Computed values

1. C at N's lattice site in an m-HfO2(010) stack between TiN(001) electrodes, electrode termination layer at interface 1, number of Ti neighbours = 5, sheet density 9.4×10¹³/cm²: LAK (remark: one site in one model; only its sign was checked against measurements) electron injection barrier shift (positive = EWF increase) 0.01 eV
2. W(110)/monoclinic HfO2(010)/W(110) heterostructure with 5.6 added O atoms per nm² and La replacing one Hf atom, z = 2.7 Å from the electrode's outer plane, interface 1, 6 O coordination, 9.4×10¹³ cm⁻²: DFT (r2SCAN) (remark: one site in one model; another form of the defect shifts it differently; only its sign was checked against measurements) electron injection barrier shift (positive = EWF increase) 0.26 eV